{"formula": "Au2PTe3I2", "sg": "Pm", "xc": "PBE", "remark": "doubtful: the cell and its end members may not have kept one structure", "E_mix (ref. AuTe2I and AuP2I, both Pmma) [meV/atom]": 15.95}
{"formula": "SnMg2S3", "sg": "Immm", "case": "neutral V_{S} (site 2 of 2), 30-atom supercell, referenced to the pure elements", "xc": "SevenNet-l3i5 (machine-learned potential)", "formation energy [eV]": 2.2}